Calculated properties

an O vacancy near the interface of amorphous HfO2 on amorphous Al2O3, 0.9 Å into the amorphous HfO2 from interface 1, at a site bonded to 1 Al + 2 Hf; HISS (remark: one site in one model; the defect moves or rebonds away from this site; not converged with the cell's size; a lower structure may be missing; the same calculation in HSE06 missed its lab check); defect level (+2/0) above E$_V$ of a-HfO$_2$: 4.72 eV
W replacing Hf near the interface of an amorphous HfO$_2$ layer on amorphous SiO$_2$, 0.3 Å into the amorphous HfO2 from interface 2, at a site bonded to 7 O; HSE06 hybrid DFT (remark: one site in one model; includes a wider rearrangement of the stack; not converged with the cell's size; this method missed its lab check); defect level (-1/-2) above E$_V$ of a-HfO$_2$: 4.21 eV; depth of the (-1/-2) defect level below the conduction band edge of amorphous HfO$_2$: 1.34 eV; defect level (-1/-2) above E$_V$ of a-SiO$_2$: 4.68 eV; depth of the (-1/-2) defect level below the conduction band edge of amorphous SiO$_2$: 2.79 eV; defect level (-2/-3) above E$_V$ of a-HfO$_2$: 4.36 eV; depth of the (-2/-3) defect level below the conduction band edge of amorphous HfO$_2$: 1.20 eV